Formula & Symmetry & System & Functional & Result & observed \\
\hline
Cs2MgBrCl3 & Immm & - & HSE06+BSE & binding energy of the lowest direct exciton 0.888 eV; energy of the lowest bright exciton 5.006 eV; refractive index at 589 nm with excitons 1.818 & - \\
ordered Ge₀.₆Si₀.₄ & I4₁/amd & (001) facet, 7.0 Å slab, dangling bonds saturated with H & HSE06+BSE & binding energy of the lowest direct exciton 0.558 eV; energy of the lowest bright exciton 2.147 eV & - \\
AlLiO₆Si₂ & C222 & - & G0W0+BSE & binding energy of the lowest direct exciton 1.222 eV; energy of the lowest bright exciton 7.263 eV; refractive index at 589 nm with excitons 1.547 & AlLiO6Si2 (spodumene, C2/c): refractive index = 1.67 (at 589 nm, mean index) \\
barium tantalum oxide BaTa₂O₆ & P3̄1m & - & HSE06+BSE & binding energy of the lowest direct exciton 1.135 eV; energy of the lowest bright exciton 4.933 eV; refractive index at 589 nm with excitons 2.083 & - \\